Calculated properties

Within HSEsol, PdGdKO₃(100) in No. 12 (12.5 Å film) is found to have a calculated bandgap energy of 2.46 eV.
Al₄Co₅Ta in No. 123 was studied in hybrid DFT (HSE06), where its calculated bandgap energy equals 0.00 eV.
Mo₃Ti₂(112̄0) in No. 166 (11.0 Å film) was studied in hybrid DFT (HSE06), where its calculated bandgap energy equals 0.00 eV.
GaIn₂Ba in No. 38 was studied in DFT-PBEsol, where its calculated bandgap energy equals 0.00 eV.